With r2SCAN meta-GGA, we obtain for the Y-Ir-Ni-Al compound Y$_3$IrNi$_2$Al$_3$ in P31m, trigonal an electronic DOS in a window of about ±0.4 eV centered on the Fermi energy of 0.729 states/eV per atom.
Calculations on the (100) surface plane of zirconium tantalum tungsten carbide Zr$_2$Ta$_2$WC$_5$ in C2/m, monoclinic (t$_{film}$ = 13.8 Å) with r2SCAN meta-GGA yield a surface formation energy of 3.3 J/m².